With r²SCAN, we obtain for Si₄C₃Ge (P4̄3m, no. 215) (under biaxial strain of -1.5% in the (001) plane) (remark: doubtful) a resistivity ρ at 300 K of 40 uOhm cm.